Sr₅CaAl₂O₈F₂ (Fmm2, #42), Li_Ca, in the growth that favours it most; r²SCAN with HSE06 band edges (remark: further charges may be stable); midgap formation energy -0.59 eV
Mg3HgSe4 (Pmn21), Hg on Mg's site, site 2a at 0 0.17 0, in the growth that favours it most; r²SCAN+rVV10 with HSE06 band edges; defect formation energy ΔHD,q (q = +2, EF = EV) 0.52 eV; defect formation energy ΔHD,q (q = +1, EF = EV) -0.04 eV; defect formation energy ΔHD,q (q = 0, EF = EV) 0.11 eV
SrSe₂O₅ (P1̄, #2), (001) facet, terminated by O over Se, from the bulk band edges; HSE; IP 7.49 eV
Y4Zr3O12 (P-1), Cl on O's site, site 2i at 0.41 0.58 0.18; r²SCAN with HSE06 band edges; ZPL (h⁺ capture at q = 0) 4.85 eV; reorganisation energy λ for hole capture by a centre of charge 0 0.97 eV; mean energy of the phonons coupled to hole capture by a centre of charge 0 66 meV; lower-bound estimate of the Huang–Rhys parameter S for hole trapping in charge state 0 14.8; classical nonradiative hole-trapping barrier (defect charge 0 before capture) 3.88 eV; vertical emission energy for radiative hole capture by the 0 state 3.88 eV